First-principles data

orthorhombic potassium palladium sulfide K2PdS2 (Immm)
functional: DFT (r2SCAN)
total magnetic moment per atom: 0.00 μ_B/atom

trigonal Nb3SeI3Cl4 (P3m1)
functional: DFT (r2SCAN)
r2SCAN-calculated ε_inf: 7.23